DFT results

Task: estimate the hybrid DFT (HSE06) result for orthorhombic Ba$_2$GeTeSe$_5$ in Cmc2$_1$.
Answer: theoretical band-gap energy (incl. SOC) 0.00 eV

Task: estimate the DFT (r2SCAN) result for AuGaSn in F-43m.
Answer: theoretical band-gap energy (incl. SOC) 0.00 eV

Task: estimate the hybrid DFT (HSE06) result for monoclinic BaLaI$_4$ in C2/c.
Answer: theoretical band-gap energy (incl. SOC) 0.00 eV

Q: What does DFT (r2SCAN) give for orthorhombic NaCrPaS$_4$ in Imma?
A: The theoretical band-gap energy (incl. SOC) is 0.00 eV.

Q: What does DFT (r2SCAN) give for tetragonal Y$_3$Ir$_2$In in P4/mmm?
A: The theoretical band-gap energy (incl. SOC) is 0.00 eV.

Task: estimate the DFT (r2SCAN) result for orthorhombic VRhIr$_2$ in Amm2.
Answer: theoretical band-gap energy (incl. SOC) 0.00 eV

Task: estimate the DFT (r2SCAN) result for Na3Cm2(BO3)3 in Amm2.
Answer: theoretical band-gap energy (incl. SOC) 3.20 eV

Task: estimate the hybrid DFT (HSE06) result for orthorhombic CoFeSb$_4$O$_{12}$ in Cmmm.
Answer: theoretical band-gap energy (incl. SOC) 0.49 eV

Q: What does hybrid DFT (HSE06) give for Hf2ZrNi3PdAs4 in Pm?
A: The theoretical band-gap energy (incl. SOC) is 0.00 eV.

Task: estimate the hybrid DFT (HSE06) result for tetragonal Fr$_4$FeSbCl$_{12}$ in P4/mmm.
Answer: theoretical band-gap energy (incl. SOC) 1.81 eV

Task: estimate the DFT (r2SCAN) result for orthorhombic Ag$_4$AuZn in Amm2.
Answer: theoretical band-gap energy (incl. SOC) 0.00 eV

Task: estimate the r2SCAN+rVV10 result for orthorhombic SrInBi in Pnma.
Answer: theoretical band-gap energy (incl. SOC) 0.00 eV

Task: estimate the hybrid DFT (HSE06) result for tetragonal Ba$_2$AgAu$_3$As$_4$ in P$\bar{4}$m2.
Answer: theoretical band-gap energy (incl. SOC) 0.00 eV

Q: What does r2SCAN+rVV10 give for monoclinic CsTlAgTe$_2$ in C2/m?
A: The theoretical band-gap energy (incl. SOC) is 0.00 eV.

Task: estimate the DFT (r2SCAN) result for tetragonal Y$_3$HfIr$_4$ in P4/mmm.
Answer: theoretical band-gap energy (incl. SOC) 0.00 eV

Q: What does hybrid DFT (HSE06) give for monoclinic In$_3$SnS$_6$ in P2$_1$/m?
A: The theoretical band-gap energy (incl. SOC) is 0.00 eV.